{"compound": "Ta5Cr3", "space_group": "P4/mmm", "system": "on the lattice of Ta5Mo3", "method": "rVV10", "mean density of states in a window of roughly ±0.2 eV centred on EF [states/eV per atom]": 1.282}
{"compound": "HfN (hafnium nitride)", "space_group": "P6_3/mmc", "system": "uniaxial [0001] strain of -0.75%", "method": "DFT-HSE06", "mean density of states in a window of roughly ±0.2 eV centred on EF [states/eV per atom]": 0.196, "strain-induced change in total energy [meV per atom]": 1.146, "longitudinal stress in uniaxial tension (+) or compression (−) [GPa]": -4.264}
{"compound": "Bi1 La1 Sb1 Y1", "space_group": "R3m", "system": "uniaxial [11-20] strain of +1%", "method": "DFT-HSE06", "mean density of states in a window of roughly ±0.2 eV centred on EF [states/eV per atom]": 0.095, "strain-induced change in total energy [meV per atom]": 0.735, "longitudinal stress in uniaxial tension (+) or compression (−) [GPa]": 0.712}
{"compound": "C1 Fe2 Sn1 W1", "space_group": "P4/mmm", "system": "under biaxial strain of +1% in the (001) plane", "method": "HISS", "mean density of states in a window of roughly ±0.2 eV centred on EF [states/eV per atom]": 0.207, "spin polarisation in the vicinity of the Fermi level [%]": -67.43, "maximum local spin moment [μ_B]": 2.583}
{"compound": "Bi1 In1 Se2", "space_group": "P4/mmm", "method": "DFT-r2SCAN", "remark": "doubtful", "mean density of states in a window of roughly ±0.2 eV centred on EF [states/eV per atom]": 0.422, "⟨vF⟩ [10⁵ m/s]": 5.025}
{"compound": "Ga2 In1 Mg3 Pd2 Ru1", "space_group": "Amm2", "method": "HISS", "mean density of states in a window of roughly ±0.2 eV centred on EF [states/eV per atom]": 0.253}
{"compound": "Ag1 Al3 Cu3", "space_group": "I4mm", "method": "MS1", "mean density of states in a window of roughly ±0.2 eV centred on EF [states/eV per atom]": 0.203}
{"compound": "Au1 O2 Sb1", "space_group": "P6_3/mmc", "method": "DFT-PBEsol", "mean density of states in a window of roughly ±0.2 eV centred on EF [states/eV per atom]": 0.108}
{"compound": "Ti4FeC2N3", "space_group": "R3m", "method": "DFT-PBEsol", "mean density of states in a window of roughly ±0.2 eV centred on EF [states/eV per atom]": 0.215}
{"compound": "Li1 Ni5 P1", "space_group": "P4/mmm", "method": "r2SCAN-L", "mean density of states in a window of roughly ±0.2 eV centred on EF [states/eV per atom]": 0.910, "spin polarisation in the vicinity of the Fermi level [%]": -47.56, "maximum local spin moment [μ_B]": 0.330}
{"compound": "Ba1 Ge2 Pt1", "space_group": "R-3m", "method": "DFT-HSE06", "mean density of states in a window of roughly ±0.2 eV centred on EF [states/eV per atom]": 0.280, "⟨vF⟩ [10⁵ m/s]": 8.058}
{"compound": "Co4 Cr1 Ga3", "space_group": "P4/mmm", "system": "pressurized to 4 GPa", "method": "DFT-r2SCAN", "mean density of states in a window of roughly ±0.2 eV centred on EF [states/eV per atom]": 0.401, "spin polarisation in the vicinity of the Fermi level [%]": 55.43, "maximum local spin moment [μ_B]": 1.765, "local orbital moment on the most magnetic species [μ_B]": -0.004}
{"compound": "ordered InZrSe1.5S1.5", "space_group": "Pm", "method": "DFT-PBEsol", "mean density of states in a window of roughly ±0.2 eV centred on EF [states/eV per atom]": 0.524, "arithmetic mean of the Voigt and Reuss shear moduli [GPa]": 19.64, "modulus of elasticity (Hill average) [GPa]": 47.42, "Poisson's ratio from the Hill-averaged bulk and shear moduli": 0.207, "longitudinal wave speed cL in a polycrystal [km s⁻¹]": 3.151, "S-wave velocity of the polycrystalline material [km s⁻¹]": 1.915}
{"compound": "Ga1 N1 V3", "space_group": "Cmcm", "method": "r2SCAN+rVV10", "mean density of states in a window of roughly ±0.2 eV centred on EF [states/eV per atom]": 0.741}
{"compound": "Li4 Pd1", "space_group": "Immm", "method": "BEEF-vdW", "mean density of states in a window of roughly ±0.2 eV centred on EF [states/eV per atom]": 0.332}
{"compound": "Au2 S1 Si1 Te2", "space_group": "I4mm", "method": "OFR2", "remark": "doubtful", "mean density of states in a window of roughly ±0.2 eV centred on EF [states/eV per atom]": 0.448}
{"compound": "ordered In0.8Al0.2P0.2Sb0.8", "space_group": "R3m", "method": "DFT-r2SCAN", "mean density of states in a window of roughly ±0.2 eV centred on EF [states/eV per atom]": 0.037}
{"compound": "Nb1 Ta1 Zr1", "space_group": "P3m1", "method": "DFT-HSE06", "mean density of states in a window of roughly ±0.2 eV centred on EF [states/eV per atom]": 0.980, "⟨vF⟩ [10⁵ m/s]": 3.948}
{"compound": "P1 Sb2 Sc4 Se1", "space_group": "P4/mmm", "method": "optB88-vdW", "mean density of states in a window of roughly ±0.2 eV centred on EF [states/eV per atom]": 0.299}
{"compound": "Bi5 In1 Ta3", "space_group": "P6/mmm", "method": "M06-SX", "remark": "doubtful", "mean density of states in a window of roughly ±0.2 eV centred on EF [states/eV per atom]": 0.380}
{"compound": "Hf1 Se6 Ti1 Zr1", "space_group": "Cm", "system": "in the HfZrTiS6 lattice", "method": "r2SCAN+D3(BJ)", "mean density of states in a window of roughly ±0.2 eV centred on EF [states/eV per atom]": 0.128}
{"compound": "Co3 Hf2 Ni4", "space_group": "C2/m", "method": "DFT-r2SCAN", "mean density of states in a window of roughly ±0.2 eV centred on EF [states/eV per atom]": 0.716, "spin polarisation in the vicinity of the Fermi level [%]": -29.00, "maximum local spin moment [μ_B]": 1.578}
{"compound": "In5 Mn1 Yb1", "space_group": "P4/mmm", "method": "WC+SOC", "mean density of states in a window of roughly ±0.2 eV centred on EF [states/eV per atom]": 0.886, "maximum local spin moment [μ_B]": 3.232}
{"compound": "Co1 Ni2 Sn1", "space_group": "P4/mmm", "method": "DFT-r2SCAN", "mean density of states in a window of roughly ±0.2 eV centred on EF [states/eV per atom]": 0.526, "⟨vF⟩ [10⁵ m/s]": 2.541, "spin polarisation in the vicinity of the Fermi level [%]": -46.49, "maximum local spin moment [μ_B]": 1.113}